First-principles data

When BaIrCuZn (space group R3m) is calculated with DFT (r2SCAN), the mean Bader atomic volume of barium is 29.3 Å^3, the mean Bader atomic volume of iridium is 27.2 Å^3, the mean Bader atomic volume of copper is 17.2 Å^3 and the mean Bader atomic volume of zinc is 17.1 Å^3. We ran r2SCAN+rVV10 on CeS2Cl2 (space group C2/m) and found that its mean Bader atomic volume of cerium is 17.6 Å^3, its mean Bader atomic volume of sulfur is 27.9 Å^3 and its mean Bader atomic volume of chlorine is 29.9 Å^3. We ran DFT (r2SCAN) on Ni4IrCu3 (space group P2/c) and found that its mean Bader atomic volume of nickel is 10.8 Å^3, its mean Bader atomic volume of iridium is 16.5 Å^3 and its mean Bader atomic volume of copper is 10.6 Å^3. We ran DFT (r2SCAN) on BaLa3Ru (space group Pmmm) and found that its mean Bader atomic volume of barium is 43.9 Å^3, its mean Bader atomic volume of lanthanum is 41.3 Å^3 and its mean Bader atomic volume of ruthenium is 34.1 Å^3.